Simulation summary

formula & system & method & remark & result \\
\hline
an isolated pair of neutral Zr and Ag atoms & lowest electronic state found, spin-unrestricted & scalar-relativistic r2SCAN & - & spin-squared expectation value ⟨S²⟩ at 2.2 Å 3.77; spin-squared expectation value ⟨S²⟩ at 2.4 Å 3.77 \\
reaction Ta(N(CH3)2)4(NH)* → Ta(N(CH3)2)3(NH)* + N(CH3)2* on N-terminated ε-TaN(10-11) & - & RPBE//rev-vdW-DF2 & this method puts whole depositions too far uphill & reaction energy at infinite separation of the adsorbed species -2.54 eV \\
amorphous InGaZnO4 of low density (5.24 g/cm³) & Zn atom (bonded to 4 O at 1.89 to 1.98 Å), defect-free, quenched sample 5 & HSE06 on r2SCAN geometries & such values missed their lab check; a learned potential made the glass & C_Q(⁶⁷Zn) 21.8 MHz \\
non-crystalline Si₃N₄ functionalized with NH₂ at 4.3 groups/nm² and NH at 4.3 groups/nm² & surface Si atom (bonded to 3 N, and to F of the adsorbate; 1.9 Å below the adsorbate-free surface's top heavy atom) beside reacted XeF2 (split into Xe (with no bond to the surface) and 2 × F (on Si)), coverage 0.86 per nm² & r2SCAN on r2SCAN+rVV10 geometries & one small patch, and a learned potential made the glass; the surface is metastable, as it has a lower form; other products may be lower & initial-state Bader charge of Si (no core hole) 3.11 e; Bader charge of Si with the core hole (hole charge included) 3.08 e \\
TiBr₄(ads) + AlH₂(ads) → AlH₂Br(ads) + TiBr₃(ads) on Al-terminated γ-TiAl(110) & - & harmonic transition-state theory on RPBE//rev-vdW-DF2 & - & log10 of the site-normalized forward rate constant in s⁻¹ at unit coverages, 200 °C 9.4; log10 of the site-normalized forward rate constant in s⁻¹ at unit coverages, 300 °C 10.0; log10 of the site-normalized forward rate constant in s⁻¹ at unit coverages, 400 °C 10.4 \\
N + Ba system (two neutral atoms in free space) & lowest electronic state found, relative to the separate atoms & scalar-relativistic LDA & not checked against measurements & energy relative to the separated atoms at R = 1.8 Å -3.554 eV \\
H-capped Si(111) surface, one H per top-layer Si atom & reaction Si-H* + HfCl4 → Si-HfCl3* + HCl (ligand exchange on a hydrogen-ended surface), 1.15 nm² cell & RPBE//r2SCAN+rVV10 & not checked against measurements & activation barrier relative to the adsorbed state 2.31 eV; transition state energy with respect to the isolated reactants 2.60 eV; barrier for the back reaction of the adsorbed products 0.33 eV; energetic span of the reaction path, desorption included (largest rise from any state to a later one) 2.60 eV \\
the gas-phase dissociative electron attachment e⁻ + ICl3 → ICl2 + Cl⁻ & - & PBE0-D3(BJ)//ωB97X-D3(BJ) & not checked against measurements & thermochemical threshold at 0 K -1.91 eV \\
interstitial H near the interface of pseudomorphic Si₀.₇₅Ge₀.₂₅ on Si(001) & 1.3 Å into the Si from interface 1, bonded to 2 Si at charge +1, bonded to 1 Si at charge -1 & hybrid DFT (HSE06) & one site in one model; a metastable level; this method missed its lab check; includes rebonding & ε_vert(-1→0) − E_VBM(Si₀.₇₅Ge₀.₂₅) 0.07 eV; Franck-Condon shift in the final state of the -1 → 0 charge transition 0.31 eV; mass-weighted displacement ΔQ between charge states 0 and -1 5.2 amu^½ Å \\
scission of surface-bound CH₂NC into surface-bound CH₂ and CN on the Ni/Si termination of NiSi(111) & - & optB88-vdW//rev-vdW-DF2 & not checked against measurements & reaction energy at infinite separation of the adsorbed species -0.24 eV \\
gaseous SnH2(thf)⁻ & doublet, in loosely held pieces, anion of: dihydrido(tetrahydrofuran)tin & ωB97X-D3(BJ) & - & closest Sn-H distance 1.799 Å; interatomic distance d(Sn-O) 5.417 Å \\
initially bare wurtzite ZnO(101̄0) with 0.7 × 10¹⁴ O cm⁻² replaced by S & reaction O(surface) + 1/2 S2(g) → S(surface) + 1/2 O2(g), 1.34 nm² cell & HSE06//r2SCAN+rVV10 & not checked against measurements & cumulative average reaction energy up to this coverage, starting from zero 0.44 eV \\
gaseous TiH3⁻ & triplet, anion of: titanium trihydride & ωB97X-D3(BJ) & - & Hirshfeld atomic charge of Ti -0.12 e; Hirshfeld (stockholder) charge of each H atom -0.29 e; Hirshfeld atomic spin population of titanium 1.97; lowest Hirshfeld atomic spin density among the H atoms 0.00; most positive spin population of an individual hydrogen atom from Hirshfeld analysis 0.02 \\
bond-breaking step that turns adsorbed Al(CH₂CHCH₂)I₂ into adsorbed Al(CH₂CHCH₂)I plus iodine adatom on Al/Ni-terminated NiAl(110) & - & harmonic transition-state theory on RPBE//rev-vdW-DF2 & - & log10 of the reverse rate constant in s⁻¹ at 300 °C, per site at unit coverages 10.1; log10 γ at 300 °C, γ = reaction probability per gas-surface collision -0.9 \\
the aqueous oxidation of the Si-Ge bond of Si(GeH3)(OH)2-GeH3 (a cluster model of SiGe) by Cl2 & 3 further explicit waters, etchant at 1 mol/L, one-step oxidation & ωB97M-V/C-PCM//B3LYP-D4 & this method missed its lab check & Gibbs free energy of the reactant complex relative to the separated reactants at 25 °C 18.9 kJ mol⁻¹; free-energy barrier from the separated reactants for formation of the Si–Cl and Ge–Cl bonds with cleavage of the Si–Ge and Cl–Cl bonds at 25 °C 85.6 kJ mol⁻¹; free energy of the product complex with respect to the isolated reactants at 25 °C -355.7 kJ mol⁻¹ \\
heavily S-doped GaN (P6₃mc) at a doping level of 9.2×10²⁰ cm⁻³ (2.08% of N replaced) & periodic array of neutral dopants, at the undoped r2SCAN lattice, no spin-orbit coupling & TASK on r2SCAN geometries & the same calculation in HSE06 missed its lab check & optical effective mass along the c axis (undoped host, rigid bands, same electron concentration) 0.374 m_0; m_opt,⊥c (undoped host, RBA, matched electron concentration) 0.425 m_0 \\
α-cristobalite SiO₂(101) surface with 4.9 single silanol groups per nm² & C atom (in C9H23Al2O2; bonded to 3 H and Al; one of 3 alike) of the adsorbed product of the step O-SiMe3* + [AlMe2(OiPr)]2 → O-Al2Me3(OiPr)2* + SiMe4 (earlier: SiMe3(NMe2) binds at O-H and loses NMe2 as HNMe2), coverage 0.61 per nm² & r2SCAN ΔSCF on r2SCAN+rVV10 geometries & its lab check passed, but had no case like this; the product may have lower forms & C 1s BE (vs. E_vac of the adsorbate-free surface, one-point calibration to experiment) 288.94 eV \\
O + Ba system (two neutral atoms in free space) & lowest electronic state found, relative to the separate atoms & scalar-relativistic r2SCAN & not checked against measurements & energy relative to the separated atoms at R = 0.5 Å 867.9 eV; energy relative to the separated atoms at R = 0.6 Å 496.1 eV; energy relative to the separated atoms at R = 0.7 Å 302.8 eV; energy relative to the separated atoms at R = 0.8 Å 188.0 eV; energy relative to the separated atoms at R = 0.9 Å 112.9 eV; energy relative to the separated atoms at R = 1 Å 65.22 eV \\
GeEt4 adsorbed on hydroxylated α-Al2O3(0001), with 15.3 bridging OH per nm² & coverage 0.73 per nm², intact & RPBE-D3//r2SCAN+rVV10 & not checked against measurements & adsorption energy (negative if bound) -0.79 eV \\
polar orthorhombic (Pca21) ZrO2 with La on 3.12% of the cation sites, Gd on 3.12% of the cation sites and compensating vacancies on 1.56% of the O sites & stress-free, one quasi-random Zr30LaGdO63 cell, uniform polarization reversal through the tetragonal structure & DFT (PBEsol) & the same calculation in r2SCAN+rVV10 missed its lab check; real films switch at far lower fields & Ec,int from the path's maximum slope, forward direction 7.6 MV/cm; ideal coercive field from the steepest point of the switching energy profile, backward 5.2 MV/cm \\
initially clean Ge(100)-p(2×2) with buckled dimers after adsorption of 1.6 H atoms per nm² & removal of one surface atom as GeH(g), 1.28 nm² cell & HSE06//r2SCAN+rVV10 & not checked against measurements; an upper bound & E_rem, lowest value among the sites found, any ligands sourced from the surface 5.18 eV \\
Pca2_1 HfO₂ (010) slab in vacuum (4 cation layers) & polar axis c, with 2 H2O taken up on each face per 26 Å² cell & r2SCAN+rVV10 & this method missed its lab check & specific surface energy (mean of both faces, relative to the crystal and free H2O at 0 K) -0.14 J/m²; E_ads per H₂O on the clean slab (negative if exothermic) -2.017 eV \\
wurtzite AlN with Gd on 16.7% of the cation sites & (0001) film at +2% biaxial strain, one quasi-random Al40Gd8N48 cell, single domain & DFT (LDA) & not checked against measurements & stress-form piezoelectric constant (e33) 2.20 C/m²; stress-form piezoelectric constant (e31) -0.67 C/m²; stress-form piezoelectric constant (e15) -0.29 C/m²; effective thin-film piezoelectric coefficient e31,f -1.66 C/m² \\
the gas-phase oxygen transfer RhCl3 + N2O → RhOCl3 + N2 & - & ωB97M-V//ωB97X-D3(BJ) & this method missed its lab check on activation energies; a ground state's spin is unsure & ΔH‡(298 K) relative to separated reactants on the singlet surface 104.0 kJ mol⁻¹ \\